Computed values

- triclinic C$_{22}$H$_{10}$Cl$_4$N$_2$ [P$\bar{1}$], 3 GPa: r²SCAN+D3(BJ) (remark: doubtful) harmonic mean of the directional hole effective masses 1.506 m₀